compound  symmetry  theory  remark  enthalpy of mixing ΔH$_{mix}$ from the P4/nmm end members BaSrHfTiO$_{6}$ and BaSrNbTiO$_{6}$ [meV/atom]
Ba2Sr2HfNbTi2O12  #115  r2SCAN  doubtful: the cell and its end members may not have kept one structure  1.711